Computed values

Crystal, Symmetry, Case, experimental value, Theory, Remark, Result
BaGa2SiS6, P1, temperature: 300, -, "Boltzmann equation in PET-MAD, on a structure that the potential relaxed and DFT didn't", -, "mean lattice thermal conductivity at 300 K by the Boltzmann equation in a learned potential 0.83 W/(m K); mean lattice thermal conductivity with one isotope of each element at 300 K by the Boltzmann equation in a learned potential 0.85 W/(m K); mean width of the phonons, as a share of their frequency, at 300 K by the Boltzmann equation in a learned potential 2.70 %; share of the lattice thermal conductivity that is tunnelling between modes at 300 K by the Boltzmann equation in a learned potential 14.00 %; share of the heat-carrying phonons' scattering that is by four-phonon collisions at 300 K by the Boltzmann equation in a learned potential 13.0 %; free path beyond which half of the heat is carried at 300 K by the Boltzmann equation in a learned potential 11.3 nm"
LiCu2AsS4, I-42m, temperature: 300, -, "Boltzmann equation in PET-MAD, on a structure that the potential relaxed and DFT didn't", -, "mean lattice thermal conductivity at 300 K by the Boltzmann equation in a learned potential 6.00 W/(m K); lattice thermal conductivity in its best direction at 300 K by the Boltzmann equation in a learned potential 6.54 W/(m K); lattice thermal conductivity in its worst direction at 300 K by the Boltzmann equation in a learned potential 5.73 W/(m K); ratio of the best direction's lattice thermal conductivity to the worst's at 300 K by the Boltzmann equation in a learned potential 1.14; mean lattice thermal conductivity with one isotope of each element at 300 K by the Boltzmann equation in a learned potential 6.04 W/(m K); mean width of the phonons, as a share of their frequency, at 300 K by the Boltzmann equation in a learned potential 3.35 %"
CuInTe2, I-42d, temperature: 300, "thermal conductivity = 4.9 W/(m K) (chalcopyrite, 300 K)", "Boltzmann equation in PET-MAD, on a structure that the potential relaxed and DFT didn't", -, "mean lattice thermal conductivity at 300 K by the Boltzmann equation in a learned potential 8.56 W/(m K); lattice thermal conductivity in its best direction at 300 K by the Boltzmann equation in a learned potential 8.68 W/(m K); lattice thermal conductivity in its worst direction at 300 K by the Boltzmann equation in a learned potential 8.32 W/(m K); ratio of the best direction's lattice thermal conductivity to the worst's at 300 K by the Boltzmann equation in a learned potential 1.04; mean lattice thermal conductivity with one isotope of each element at 300 K by the Boltzmann equation in a learned potential 8.68 W/(m K); mean width of the phonons, as a share of their frequency, at 300 K by the Boltzmann equation in a learned potential 1.37 %"
GaSiTe, R-3m, temperature: 300, -, "Boltzmann equation in PET-MAD, on a structure that the potential relaxed and DFT didn't", -, "mean lattice thermal conductivity at 300 K by the Boltzmann equation in a learned potential 29.01 W/(m K); lattice thermal conductivity in its best direction at 300 K by the Boltzmann equation in a learned potential 41.98 W/(m K); lattice thermal conductivity in its worst direction at 300 K by the Boltzmann equation in a learned potential 3.08 W/(m K); ratio of the best direction's lattice thermal conductivity to the worst's at 300 K by the Boltzmann equation in a learned potential 13.62; mean lattice thermal conductivity with one isotope of each element at 300 K by the Boltzmann equation in a learned potential 33.55 W/(m K); mean width of the phonons, as a share of their frequency, at 300 K by the Boltzmann equation in a learned potential 0.46 %"
Na4Ni3Ga2O10, P-1, temperature: 300, -, "Boltzmann equation in PET-OMat, on a structure that the potential relaxed and DFT didn't", -, "mean lattice thermal conductivity at 300 K by the Boltzmann equation in a learned potential 5.92 W/(m K); lattice thermal conductivity in its best direction at 300 K by the Boltzmann equation in a learned potential 7.43 W/(m K); lattice thermal conductivity in its worst direction at 300 K by the Boltzmann equation in a learned potential 3.76 W/(m K); ratio of the best direction's lattice thermal conductivity to the worst's at 300 K by the Boltzmann equation in a learned potential 1.98; mean lattice thermal conductivity with one isotope of each element at 300 K by the Boltzmann equation in a learned potential 5.95 W/(m K); mean width of the phonons, as a share of their frequency, at 300 K by the Boltzmann equation in a learned potential 1.83 %"
BiGa2S4, P4/nnc, temperature: 300, -, "Boltzmann equation in PET-MAD, on a structure that the potential relaxed and DFT didn't", -, "mean lattice thermal conductivity at 300 K by the Boltzmann equation in a learned potential 4.08 W/(m K); mean lattice thermal conductivity with one isotope of each element at 300 K by the Boltzmann equation in a learned potential 4.15 W/(m K); mean width of the phonons, as a share of their frequency, at 300 K by the Boltzmann equation in a learned potential 1.91 %; share of the lattice thermal conductivity that is tunnelling between modes at 300 K by the Boltzmann equation in a learned potential 4.60 %; share of the heat-carrying phonons' scattering that is by four-phonon collisions at 300 K by the Boltzmann equation in a learned potential 8.7 %; free path beyond which half of the heat is carried at 300 K by the Boltzmann equation in a learned potential 46.8 nm"
ordered Cd0.8Zn0.2Te, I-4, temperature: 300, -, "Boltzmann equation in PET-MAD, on a structure that the potential relaxed and DFT didn't", -, "mean lattice thermal conductivity at 300 K by the Boltzmann equation in a learned potential 4.56 W/(m K); lattice thermal conductivity in its best direction at 300 K by the Boltzmann equation in a learned potential 4.61 W/(m K); lattice thermal conductivity in its worst direction at 300 K by the Boltzmann equation in a learned potential 4.45 W/(m K); ratio of the best direction's lattice thermal conductivity to the worst's at 300 K by the Boltzmann equation in a learned potential 1.04; mean lattice thermal conductivity with one isotope of each element at 300 K by the Boltzmann equation in a learned potential 4.60 W/(m K); mean width of the phonons, as a share of their frequency, at 300 K by the Boltzmann equation in a learned potential 2.02 %"
CdTe, F-43m, temperature: 300, "thermal conductivity = 5.85 W/(m K) (sphalerite, 300 K)", "Boltzmann equation in PET-MAD, on a structure that the potential relaxed and DFT didn't", -, "mean lattice thermal conductivity at 300 K by the Boltzmann equation in a learned potential 5.61 W/(m K); lattice thermal conductivity in its best direction at 300 K by the Boltzmann equation in a learned potential 5.61 W/(m K); lattice thermal conductivity in its worst direction at 300 K by the Boltzmann equation in a learned potential 5.61 W/(m K); ratio of the best direction's lattice thermal conductivity to the worst's at 300 K by the Boltzmann equation in a learned potential 1.00; mean lattice thermal conductivity with one isotope of each element at 300 K by the Boltzmann equation in a learned potential 5.74 W/(m K); mean width of the phonons, as a share of their frequency, at 300 K by the Boltzmann equation in a learned potential 3.20 %"
AlSiTe, R-3m, temperature: 300, -, "Boltzmann equation in PET-MAD, on a structure that the potential relaxed and DFT didn't", -, "mean lattice thermal conductivity at 300 K by the Boltzmann equation in a learned potential 25.49 W/(m K); lattice thermal conductivity in its best direction at 300 K by the Boltzmann equation in a learned potential 36.83 W/(m K); lattice thermal conductivity in its worst direction at 300 K by the Boltzmann equation in a learned potential 2.82 W/(m K); ratio of the best direction's lattice thermal conductivity to the worst's at 300 K by the Boltzmann equation in a learned potential 13.08; mean lattice thermal conductivity with one isotope of each element at 300 K by the Boltzmann equation in a learned potential 28.84 W/(m K); mean width of the phonons, as a share of their frequency, at 300 K by the Boltzmann equation in a learned potential 0.50 %"
CuAlSiSe4, I-4, temperature: 300, -, "Boltzmann equation in PET-MAD, on a structure that the potential relaxed and DFT didn't", -, "mean lattice thermal conductivity at 300 K by the Boltzmann equation in a learned potential 5.58 W/(m K); lattice thermal conductivity in its best direction at 300 K by the Boltzmann equation in a learned potential 6.33 W/(m K); lattice thermal conductivity in its worst direction at 300 K by the Boltzmann equation in a learned potential 5.21 W/(m K); ratio of the best direction's lattice thermal conductivity to the worst's at 300 K by the Boltzmann equation in a learned potential 1.22; mean lattice thermal conductivity with one isotope of each element at 300 K by the Boltzmann equation in a learned potential 5.67 W/(m K); mean width of the phonons, as a share of their frequency, at 300 K by the Boltzmann equation in a learned potential 1.55 %"
CuTaO3, C2/m, temperature: 300, -, "Boltzmann equation in PET-MAD, on a structure that the potential relaxed and DFT didn't", -, "mean lattice thermal conductivity at 300 K by the Boltzmann equation in a learned potential 2.81 W/(m K); lattice thermal conductivity in its best direction at 300 K by the Boltzmann equation in a learned potential 4.51 W/(m K); lattice thermal conductivity in its worst direction at 300 K by the Boltzmann equation in a learned potential 1.45 W/(m K); ratio of the best direction's lattice thermal conductivity to the worst's at 300 K by the Boltzmann equation in a learned potential 3.12; mean lattice thermal conductivity with one isotope of each element at 300 K by the Boltzmann equation in a learned potential 2.81 W/(m K); mean width of the phonons, as a share of their frequency, at 300 K by the Boltzmann equation in a learned potential 3.30 %"
LaScO3, Pnma, temperature: 300, -, "Boltzmann equation in PET-MAD, on a structure that the potential relaxed and DFT didn't", -, "mean lattice thermal conductivity at 300 K by the Boltzmann equation in a learned potential 4.27 W/(m K); mean lattice thermal conductivity with one isotope of each element at 300 K by the Boltzmann equation in a learned potential 4.27 W/(m K); mean width of the phonons, as a share of their frequency, at 300 K by the Boltzmann equation in a learned potential 2.64 %; share of the lattice thermal conductivity that is tunnelling between modes at 300 K by the Boltzmann equation in a learned potential 10.88 %; share of the heat-carrying phonons' scattering that is by four-phonon collisions at 300 K by the Boltzmann equation in a learned potential 7.8 %; free path beyond which half of the heat is carried at 300 K by the Boltzmann equation in a learned potential 32.0 nm"
perovskite YScO3, -, temperature: 300, "YScO3 (cubic sesquioxide, Ia-3): thermal conductivity = 4.1 W/(m K) (single crystal, undoped)", "Boltzmann equation in PET-MAD, on a structure that the potential relaxed and DFT didn't", -, "mean lattice thermal conductivity at 300 K by the Boltzmann equation in a learned potential 4.52 W/(m K); lattice thermal conductivity in its best direction at 300 K by the Boltzmann equation in a learned potential 5.02 W/(m K); lattice thermal conductivity in its worst direction at 300 K by the Boltzmann equation in a learned potential 3.74 W/(m K); ratio of the best direction's lattice thermal conductivity to the worst's at 300 K by the Boltzmann equation in a learned potential 1.34; mean lattice thermal conductivity with one isotope of each element at 300 K by the Boltzmann equation in a learned potential 4.52 W/(m K); mean width of the phonons, as a share of their frequency, at 300 K by the Boltzmann equation in a learned potential 2.74 %"
LaCu3Cr4O12, Im-3, temperature: 300, -, "Boltzmann equation in PET-OMat, on a structure that the potential relaxed and DFT didn't", without scattering by spins, mean lattice thermal conductivity at 300 K by the Boltzmann equation in a learned potential 17.51 W/(m K); lattice thermal conductivity in its best direction at 300 K by the Boltzmann equation in a learned potential 17.51 W/(m K); lattice thermal conductivity in its worst direction at 300 K by the Boltzmann equation in a learned potential 17.51 W/(m K); ratio of the best direction's lattice thermal conductivity to the worst's at 300 K by the Boltzmann equation in a learned potential 1.00; mean lattice thermal conductivity with one isotope of each element at 300 K by the Boltzmann equation in a learned potential 17.64 W/(m K); lattice thermal conductivity along a at 300 K by the Boltzmann equation in a learned potential 17.51 W/(m K)
Li2Sr2Ge5O13, P-1, temperature: 300, -, "Boltzmann equation in PET-MAD, on a structure that the potential relaxed and DFT didn't", -, "mean lattice thermal conductivity at 300 K by the Boltzmann equation in a learned potential 1.33 W/(m K); lattice thermal conductivity in its best direction at 300 K by the Boltzmann equation in a learned potential 1.53 W/(m K); lattice thermal conductivity in its worst direction at 300 K by the Boltzmann equation in a learned potential 1.03 W/(m K); ratio of the best direction's lattice thermal conductivity to the worst's at 300 K by the Boltzmann equation in a learned potential 1.48; mean lattice thermal conductivity with one isotope of each element at 300 K by the Boltzmann equation in a learned potential 1.33 W/(m K); mean width of the phonons, as a share of their frequency, at 300 K by the Boltzmann equation in a learned potential 4.90 %"
Cu2HgSnSeS3, Cm, temperature: 300, -, "Boltzmann equation in PET-MAD, on a structure that the potential relaxed and DFT didn't", -, "mean lattice thermal conductivity at 300 K by the Boltzmann equation in a learned potential 1.58 W/(m K); lattice thermal conductivity in its best direction at 300 K by the Boltzmann equation in a learned potential 1.78 W/(m K); lattice thermal conductivity in its worst direction at 300 K by the Boltzmann equation in a learned potential 1.19 W/(m K); ratio of the best direction's lattice thermal conductivity to the worst's at 300 K by the Boltzmann equation in a learned potential 1.50; mean lattice thermal conductivity with one isotope of each element at 300 K by the Boltzmann equation in a learned potential 1.59 W/(m K); mean width of the phonons, as a share of their frequency, at 300 K by the Boltzmann equation in a learned potential 3.89 %"
ZrSe2, P-3m1, temperature: 300, -, "Boltzmann equation in PET-MAD, on a structure that the potential relaxed and DFT didn't", -, "mean lattice thermal conductivity at 300 K by the Boltzmann equation in a learned potential 7.44 W/(m K); mean lattice thermal conductivity with one isotope of each element at 300 K by the Boltzmann equation in a learned potential 7.54 W/(m K); mean width of the phonons, as a share of their frequency, at 300 K by the Boltzmann equation in a learned potential 2.20 %; share of the lattice thermal conductivity that is tunnelling between modes at 300 K by the Boltzmann equation in a learned potential 1.00 %; share of the heat-carrying phonons' scattering that is by four-phonon collisions at 300 K by the Boltzmann equation in a learned potential 8.0 %; free path beyond which half of the heat is carried at 300 K by the Boltzmann equation in a learned potential 59.9 nm"
ZnMnSnO4, P4122, temperature: 300, -, "Boltzmann equation in PET-OMat, on a structure that the potential relaxed and DFT didn't", without scattering by spins, mean lattice thermal conductivity at 300 K by the Boltzmann equation in a learned potential 9.68 W/(m K); lattice thermal conductivity in its best direction at 300 K by the Boltzmann equation in a learned potential 10.41 W/(m K); lattice thermal conductivity in its worst direction at 300 K by the Boltzmann equation in a learned potential 9.32 W/(m K); ratio of the best direction's lattice thermal conductivity to the worst's at 300 K by the Boltzmann equation in a learned potential 1.12; mean lattice thermal conductivity with one isotope of each element at 300 K by the Boltzmann equation in a learned potential 9.81 W/(m K); lattice thermal conductivity along a at 300 K by the Boltzmann equation in a learned potential 9.32 W/(m K)
Ca2Mn3O8, C2/m, temperature: 300, -, "Boltzmann equation in PET-OMat, on a structure that the potential relaxed and DFT didn't", -, "mean lattice thermal conductivity at 300 K by the Boltzmann equation in a learned potential 13.30 W/(m K); lattice thermal conductivity in its best direction at 300 K by the Boltzmann equation in a learned potential 16.00 W/(m K); lattice thermal conductivity in its worst direction at 300 K by the Boltzmann equation in a learned potential 8.91 W/(m K); ratio of the best direction's lattice thermal conductivity to the worst's at 300 K by the Boltzmann equation in a learned potential 1.80; mean lattice thermal conductivity with one isotope of each element at 300 K by the Boltzmann equation in a learned potential 13.40 W/(m K); mean width of the phonons, as a share of their frequency, at 300 K by the Boltzmann equation in a learned potential 0.92 %"
BeS, F-43m, temperature: 300, -, "Boltzmann equation in PET-MAD, on a structure that the potential relaxed and DFT didn't", -, "mean lattice thermal conductivity at 300 K by the Boltzmann equation in a learned potential 164.04 W/(m K); lattice thermal conductivity in its best direction at 300 K by the Boltzmann equation in a learned potential 164.04 W/(m K); lattice thermal conductivity in its worst direction at 300 K by the Boltzmann equation in a learned potential 164.04 W/(m K); ratio of the best direction's lattice thermal conductivity to the worst's at 300 K by the Boltzmann equation in a learned potential 1.00; mean lattice thermal conductivity with one isotope of each element at 300 K by the Boltzmann equation in a learned potential 178.28 W/(m K); mean width of the phonons, as a share of their frequency, at 300 K by the Boltzmann equation in a learned potential 0.32 %"
MgHgSe2, P-4m2, temperature: 300, -, "Boltzmann equation in PET-MAD, on a structure that the potential relaxed and DFT didn't", -, "mean lattice thermal conductivity at 300 K by the Boltzmann equation in a learned potential 1.43 W/(m K); lattice thermal conductivity in its best direction at 300 K by the Boltzmann equation in a learned potential 1.67 W/(m K); lattice thermal conductivity in its worst direction at 300 K by the Boltzmann equation in a learned potential 0.95 W/(m K); ratio of the best direction's lattice thermal conductivity to the worst's at 300 K by the Boltzmann equation in a learned potential 1.75; mean lattice thermal conductivity with one isotope of each element at 300 K by the Boltzmann equation in a learned potential 1.45 W/(m K); mean width of the phonons, as a share of their frequency, at 300 K by the Boltzmann equation in a learned potential 5.90 %"
Ni4(PO4)3, I-42d, "temperature: 300, grain: 20", -, "Boltzmann equation in PET-OMat, on a structure that the potential relaxed and DFT didn't", "without scattering by electrons or spins; metallic, and in good metals electrons carry most of the heat; the lattice part leaves out scattering by electrons, so may be too high", mean lattice thermal conductivity at 300 K by the Boltzmann equation in a learned potential 3.86 W/(m K); lattice thermal conductivity in its best direction at 300 K by the Boltzmann equation in a learned potential 4.30 W/(m K); lattice thermal conductivity in its worst direction at 300 K by the Boltzmann equation in a learned potential 2.97 W/(m K); ratio of the best direction's lattice thermal conductivity to the worst's at 300 K by the Boltzmann equation in a learned potential 1.45; mean lattice thermal conductivity with one isotope of each element at 300 K by the Boltzmann equation in a learned potential 3.88 W/(m K); lattice thermal conductivity along a at 300 K by the Boltzmann equation in a learned potential 4.30 W/(m K)
MgHgTeSe, R3m, temperature: 300, -, "Boltzmann equation in PET-MAD, on a structure that the potential relaxed and DFT didn't", -, "mean lattice thermal conductivity at 300 K by the Boltzmann equation in a learned potential 2.07 W/(m K); lattice thermal conductivity in its best direction at 300 K by the Boltzmann equation in a learned potential 2.29 W/(m K); lattice thermal conductivity in its worst direction at 300 K by the Boltzmann equation in a learned potential 1.65 W/(m K); ratio of the best direction's lattice thermal conductivity to the worst's at 300 K by the Boltzmann equation in a learned potential 1.39; mean lattice thermal conductivity with one isotope of each element at 300 K by the Boltzmann equation in a learned potential 2.11 W/(m K); mean width of the phonons, as a share of their frequency, at 300 K by the Boltzmann equation in a learned potential 5.46 %"
NaGeTe2, P-1, temperature: 300, -, "Boltzmann equation in PET-MAD, on a structure that the potential relaxed and DFT didn't", -, "mean lattice thermal conductivity at 300 K by the Boltzmann equation in a learned potential 0.76 W/(m K); lattice thermal conductivity in its best direction at 300 K by the Boltzmann equation in a learned potential 1.30 W/(m K); lattice thermal conductivity in its worst direction at 300 K by the Boltzmann equation in a learned potential 0.46 W/(m K); ratio of the best direction's lattice thermal conductivity to the worst's at 300 K by the Boltzmann equation in a learned potential 2.81; mean lattice thermal conductivity with one isotope of each element at 300 K by the Boltzmann equation in a learned potential 0.77 W/(m K); mean width of the phonons, as a share of their frequency, at 300 K by the Boltzmann equation in a learned potential 3.47 %"